reidite (ZrSiO4) / PBEsol / volumetric mass density 5.19 g/cc / decomposition energy (negative if stable) 55 meV/atom; vs measured: density 5.16 g/cm³ (reidite, scheelite type)
Co2Fe3Se13 (space group P2_1/m) / r²SCAN / volumetric mass density 6.52 g/cc / decomposition energy (negative if stable) 25 meV/atom / cohesive energy 3.38 eV atom⁻¹
LiTiPtTl (space group F-43m) / r2SCAN+rVV10 / volumetric mass density 11.71 g/cc / decomposition energy (negative if stable) 122 meV/atom / cohesive energy 4.26 eV atom⁻¹
AlGeTe (space group R-3m) / r2SCAN+rVV10 / volumetric mass density 4.46 g/cc / decomposition energy (negative if stable) -36 meV/atom / cohesive energy 3.76 eV atom⁻¹
Mn3As2 (space group Ibam) / r²SCAN / volumetric mass density 5.02 g/cc / cohesive energy 3.52 eV atom⁻¹
Ta7Sb (space group F4_132) / r²SCAN / volumetric mass density 15.66 g/cc / decomposition energy (negative if stable) -23 meV/atom / cohesive energy 7.41 eV atom⁻¹ / total density of states (TDOS) at E_F 0.97 per eV per atom
NiGaO3 (space group P-1) / r2SCAN+U / volumetric mass density 6.21 g/cc / decomposition energy (negative if stable) 113 meV/atom
PaCoSn (space group F-43m) / r²SCAN / volumetric mass density 10.63 g/cc / decomposition energy (negative if stable) -58 meV/atom / cohesive energy 5.18 eV atom⁻¹
NiGa (space group P6/mmm) / r²SCAN / volumetric mass density 7.68 g/cc / decomposition energy (negative if stable) -5 meV/atom / cohesive energy 4.14 eV atom⁻¹ / total density of states (TDOS) at E_F 0.37 per eV per atom
Hg2SiSe4 (space group I-42m) / r²SCAN / volumetric mass density 6.27 g/cc / decomposition energy (negative if stable) 2 meV/atom / cohesive energy 2.62 eV atom⁻¹
NiSb2O6 (space group P4_2/mnm) / r2SCAN+U / volumetric mass density 6.58 g/cc / decomposition energy (negative if stable) -163 meV/atom
YFeCoSi2 (space group I-4m2) / r²SCAN / volumetric mass density 5.88 g/cc / decomposition energy (negative if stable) 19 meV/atom / cohesive energy 5.22 eV atom⁻¹ / total density of states (TDOS) at E_F 0.42 per eV per atom